DFT results

Compound, Space group, System, Theory, Remark, Result, measured
W₂IrCo, #123, "Ir_W⁰ defect, 32-atom cell, from the pure elements", r²SCAN, -, formation energy E_f -0.10 eV, -
ordered Ga₀.₈Al₀.₂As₀.₆Sb₀.₄, #160, "(112̄0) face, 8.3 Å film", PBEsol, -, calculated E_gap 0.75 eV, -
Hf2Zn2Ga, Cmmm, "(110) surface, 8.0 Å film", PET-MAD-S 1.6 (machine-learned potential), -, surface energy per unit area 2.04 J m-2, -
CaNi₄Si₆, #121, -, HSE06, doubtful: it includes the strain energy of another functional's geometry, ΔHf -0.37 eV/atom, -
LaPd₄Al, #65, "Sc_La defect, 1 in 6", HSE06, -, energy of substitution 1.06 eV, -
Ga₈Al₃, #12, "(100) face, 8.5 Å film", TM, "doubtful: the cells may differ in a second way, such as a distortion that only some of them made, so their differences needn't come from the stated change", density of states within about 0.2 eV of the Fermi energy 0.336 states/eV per atom, -
zirconium monosulfide (ZrS), #129, -, r²SCAN+SOC, -, density of states within about 0.4 eV of the Fermi energy 0.574 states/eV per atom, -
Li2FeAlO4, Pmn21, "N substituting for O (site 2 of 3), 1 in 16", PBEsol, -, lattice parameter along the a axis 6.198 Å; lattice parameter b 5.532 Å; cell parameter along the c axis 4.876 Å; average bond length at the dopant site (4 nearest neighbors) 1.920 Å; ΔV/V (per-atom volumes) -0.245 %, -
Ni₇PtAl₄, #6, -, EAM (force field), doubtful: it relaxed to a cell whose proportions differ from the given one's by over 8%, V/N 12.8 Å³/atom, -
AuCu₅Zn₂, #55, -, BLYP, -, density of states within about 0.4 eV of the Fermi energy 0.276 states/eV per atom, -
wurtzite GaP, P63mc, "(11-20) surface, 5.7 Å film", r²SCAN, -, surface energy per unit area 0.87 J m-2, "GaP (F-43m): surface energy 2 J/m² (single crystal, (111) face, indentation bend fracture)"
Rb2KAg3Sb2, R-3m, "neutral Rb-on-K antisite, 32-atom cell, from the pure elements", LAK, doubtful: it includes the strain energy of another functional's geometry, formation energy E_f -0.12 eV, -
Mo₃B₄, #71, -, optPBE-vdW, -, density of states within about 0.4 eV of the Fermi energy 0.424 states/eV per atom, -
silver gallium sulfide (AgGaS₂), #140, -, r²SCAN, -, median of the optical transition energies 5.704 eV, -
Ta₂Co₃Au₂, #166, "(0001) face, 6.6 Å film", PBEsol+DMFT, -, largest local d moment surviving at long times in the paramagnet 1.042 μB; largest instantaneous d-electron local moment 1.626 μB; mass enhancement m*/m 2.357, -
Ca₂AsH, #129, "(100) face, 6.5 Å film", r²SCAN+D3(BJ), -, CBM depth below vacuum 1.62 eV, -
Mn₃Fe₃Co₂Ni₂, #99, -, PET-OMat-S (machine-learned potential), -, C44 132.9 GPa; ν_VRH 0.162, -
Ba2SrS3, Immm, "(100) surface, 11.0 Å film", HSE06, -, calculated E_gap 2.70 eV, -
Ag₇Al, #139, "(100) face, 8.1 Å film", PBEsol, -, density of states within about 0.2 eV of the Fermi energy 0.321 states/eV per atom, -
MoVSn₂S₈, #156, "Te_S defect (site 2 of 8), 1 in 32", HSE06+D3(BJ), -, density of states within about 0.4 eV of the Fermi energy 0.097 states/eV per atom; cell spin magnetic moment 4.091 μB; largest atomic spin magnetic moment 1.258 μB, -
Rb₂Zn₃O₄, #15, "V_Zn⁰ defect (site 1 of 2), 36-atom cell", HSE06, -, calculated widest band gap in the vicinity of the Fermi level 2.706 eV; calculated energy gap between occupied and unoccupied states 0.266 eV; cell spin magnetic moment 2 μB; largest atomic spin magnetic moment 0.414 μB, -
Ag₂NiO₂, #166, "N_O defect, 7.14% N", HSE06, doubtful, cell spin magnetic moment 4.814 μB, -
Ag₂CrGaF₈, #65, "(010) face, 7.6 Å film", r²SCAN, -, magnetization M 0.25 Bohr magnetons per atom, -
Ta₈Co, #139, "(110) face, 6.8 Å film", r²SCAN, -, surface energy per unit area 2.76 J m-2, -